When In6AlAs4Sb3 (space group R3m) is calculated with r2SCAN meta-GGA, the lattice constant a is 4.419 Å and the lattice constant c is 75.78 Å.

When the neutral point defect Li_i in Cs4Au2AsBi (space group Amm2) (32-atom supercell, elemental reference states) is calculated with TM (remark: doubtful: it includes the strain energy of another functional's geometry), the defect formation energy is 0.8 eV.

When the point defect Na_Nb in cubic BaNbO3 (1/8 substitution) is calculated with WC (remark: doubtful: it includes the strain energy of another functional's geometry), the substitution energy is 1.2 eV.

We ran GGA-PBEsol on Pt2B (space group Pnnm) (remark: without LO-TO splitting) and found that its top optical phonon is 604 cm⁻¹.

We ran GGA-PBEsol on Li3Ti4O8 (space group C2/m) and found that its density of states within about 0.4 eV of the Fermi level is 0.251 states/eV per atom.

We ran PET-MAD-S 1.6 (machine-learned potential) on Fr2KAlCl6 (space group Fm-3m) and found that its volume is 31 Å³ per atom.

We ran MACE-MPA-0 (machine-learned potential) on Co2GaGe2 (space group P-3m1) and found that its volume is 14 Å³ per atom.

When Cu6Zn5Al (space group Cmmm) is calculated with SOGGA (remark: doubtful: it includes the strain energy of another functional's geometry), the energy of formation is -0.1 eV per atom.

When BaCaCu2Si2(11-20) surface (space group P-3m1) (4.1 Å thick film) is calculated with vdW-DF3-opt1, the work function is 3.2 eV.

When the neutral point defect Y_Au (next to 4 Al, 5 Au and 1 Y) in YAu8Al4 (space group P-1) (26-atom supercell, elemental reference states) is calculated with GGA-PBEsol, the defect formation energy is -1.5 eV.

When the point defect Na_Zn in kesterite copper zinc tin sulfide (1/4 substitution) is calculated with BEEF-vdW (remark: doubtful), the substitution energy is 0.1 eV.

When the neutral point defect O_i in YNi3Zn2 (space group Cmmm) (36 atoms/cell) is calculated with r2SCAN meta-GGA, the largest shift of a host atom is 0.342 Å.